Zr2TiS6 [P-31m, trigonal] / rev-vdW-DF2 (remark: without LO-TO splitting) / maximum zone-center phonon frequency (no LO-TO splitting): 333 1/cm
V2GaC [R-3m] / HSE06 / E_form: -0.56 eV atom⁻¹
Hf2TiS5Se [P3m1, trigonal], on the lattice of Hf2SnS5Se / N12-SX / theoretical band gap: 0.90 eV
H6SeSBr2 [R3m, rhombohedral], -1% biaxial strain in the (0001) plane / r2SCAN+D3(BJ) (remark: doubtful: it relaxed to a cell whose proportions differ from the given one's by over 8%) / mh* (harmonic average over directions): 0.773 mₑ / strain-induced change in total energy: 0.337 meV atom⁻¹ / mean in-plane stress (negative in compression): -0.343 GPa
AgMnInTe3 [Cm, monoclinic], spins up-up-down / PBEsol / total magnetic moment per atom: 0.28 μB/atom
Mg3La3NiPd2 [P-62m, hexagonal], +1% biaxial strain in the (10-10) plane / MACE-MPA-0 (machine-learned potential) / cell volume per atom: 24.3 Å³ per atom
SnC6Si [Amm2, orthorhombic], +1% uniaxial strain along [010] / r2SCAN+rVV10 / lattice constant a: 2.528 Å / b: 7.384 Å / c: 13.53 Å / D_calc: 2.879 g cm⁻³ / mean nearest-neighbor separation: 1.543 Å / shortest Sn–neighbor distance in the first coordination shell: 2.215 Å
LaLu5Ru4Ni2 [I4/mmm] / BEEF-vdW / cell volume per atom: 19.3 Å³ per atom